[SOGGA] Ba2Mg6In (C2/m), La atom occupying a Ba lattice site (La_Ba), substituted fraction x = 1/8: density of states within about 0.4 eV of the Fermi energy = 0.663 states/eV per atom
[GGA-PBEsol] MnNiS4 (Imma), N atom occupying a S lattice site (N_S) (next to 2 Mn and 1 Ni), 6.25% N substitution (remark: not the ground state): density of states within about 0.4 eV of the Fermi energy = 0.452 states/eV per atom, degree of spin polarisation around EF = -12.72 %, total magnetic moment per cell = 8.942 μB, maximum site-projected spin moment = 2.458 μB
[GGA-PBEsol] Ca3Ta3WN7Cl (Cm), middle pair: density of states within about 0.4 eV of the Fermi energy = 0.273 states/eV per atom
[r²SCAN] YRh2Zn3 (P6/mmm): density of states within about 0.4 eV of the Fermi energy = 0.571 states/eV per atom
[r2SCAN+rVV10] MoPd6Al (P4/mmm): density of states within about 0.4 eV of the Fermi energy = 0.530 states/eV per atom, degree of spin polarisation around EF = 39.44 %, maximum site-projected spin moment = 1.014 μB
[TASK] MgAu3Cu (C2/c), neutral Au antisite on the Mg site (Au_Mg), supercell size: 30 atoms: density of states within about 0.4 eV of the Fermi energy = 0.259 states/eV per atom
[r²SCAN] Ca2PdZn4Si3 (P-4m2), Sr atom occupying a Ca lattice site (Sr_Ca), substituted fraction x = 1/8: density of states within about 0.4 eV of the Fermi energy = 0.302 states/eV per atom
[SOGGA] Pt4TiSi3 (Cmm2) (remark: doubtful: the cells may differ in a second way, such as a distortion that only some of them made, so their differences needn't come from the stated change): density of states within about 0.4 eV of the Fermi energy = 0.431 states/eV per atom
[GGA-PBEsol] AgTaSe3 (Cmcm): density of states within about 0.4 eV of the Fermi energy = 0.141 states/eV per atom
[HSEsol] RhPdIn2 (P4/mmm), neutral Pd antisite on the In site (Pd_In), supercell size: 32 atoms: density of states within about 0.4 eV of the Fermi energy = 0.326 states/eV per atom
[HSE] TiRh2Al8 (Immm): density of states within about 0.4 eV of the Fermi energy = 0.263 states/eV per atom
[r²SCAN] Ca2YCu2 (P4/mbm), Co atom occupying a Cu lattice site (Co_Cu), substituted fraction x = 1/12: density of states within about 0.4 eV of the Fermi energy = 0.711 states/eV per atom
[LDA] Hf2TiSe3Te3 (P3m1) (remark: doubtful): density of states within about 0.4 eV of the Fermi energy = 0.299 states/eV per atom
[HSE] Zr2AuZn (I4/mmm): density of states within about 0.4 eV of the Fermi energy = 0.815 states/eV per atom
[GGA-PBEsol] TaSi2 (P3212), Mo atom occupying a Si lattice site (Mo_Si), substituted fraction x = 1/18: density of states within about 0.4 eV of the Fermi energy = 0.354 states/eV per atom
[r²SCAN] Au5Sn (R32), Rh atom occupying a Sn lattice site (Rh_Sn), 12.5% Rh substitution: density of states within about 0.4 eV of the Fermi energy = 0.328 states/eV per atom